DFT results

r2SCAN run on Cu3YZn2 [P6/mmm] finished: resistivity × MFP, worst axis = 12.4 ×10⁻¹⁶ Ω m²
r2SCAN run on Ba4InRh [C2/c] finished: resistivity × MFP, worst axis = 78.8 ×10⁻¹⁶ Ω m², current spin polarization = 20 %
r2SCAN run on BaZn2SnSi [I4mm] finished: resistivity × MFP, worst axis = 46.1 ×10⁻¹⁶ Ω m²
r2SCAN run on Th6TcPb2 [P-62m] finished: resistivity × MFP, worst axis = 28.4 ×10⁻¹⁶ Ω m²